Computed values

Crystal & Space group & Theory & Remark & Net moment [μB per atom] \\
\hline
triclinic TlTeF$_5$ & P1 & r2SCAN meta-GGA & - & 0.00 \\
tetragonal MoTlF$_8$ & I$\bar{4}$m2 & r2SCAN+U & the magnetic order is undecided & 0.10 \\
trigonal Sc$_3$CNCl$_2$ & P3m1 & r2SCAN+rVV10 & - & 0.00 \\
hexagonal Bi$_2$AuGd$_6$ & P$\bar{6}$2m & r2SCAN meta-GGA & - & 5.34 \\
tetragonal TiCsF$_4$ & P4/mmm & GGA-PBEsol & the magnetic order is undecided & 0.17 \\
rhombohedral Ta$_7$Hf$_2$C$_8$O$_2$ & R$\bar{3}$m & r2SCAN+rVV10 & - & 0.00 \\
hexagonal In$_2$TlNaSe$_4$ & P$\bar{6}$m2 & r2SCAN+rVV10 & - & 0.00 \\
triclinic Cr$_9$PdRb$_2$S$_{16}$ & P$\bar{1}$ & r2SCAN meta-GGA & - & 0.00 \\
zircon-type CrCaO$_4$ & - & r2SCAN+U & - & 0.00 \\
cubic InHgCs$_2$Br$_6$ & Fm$\bar{3}$m & r2SCAN meta-GGA & - & 0.00 \\
monoclinic Cs$_3$HS$_2$O$_8$ & C2/m & r2SCAN meta-GGA & - & 0.00 \\
BaIn2Sb2 & P63/mmc & r2SCAN+rVV10 & - & 0.00 \\
Rb2TeO3 & P-3m1 & HSE06 hybrid DFT & - & 0.00 \\
BaHfSe2S & Pnma & r2SCAN+rVV10 & - & 0.00 \\
ZrVF6 & R-3 & r2SCAN+U & - & 0.00 \\
hexagonal Al$_3$BP$_4$ & P6$_3$mc & r2SCAN meta-GGA & - & 0.00 \\